Calculations on rhombohedral Hg7Se5Te2 [R3m] with Stillinger-Weber (force field) yield an average volume per atom of 30 Å^3/atom.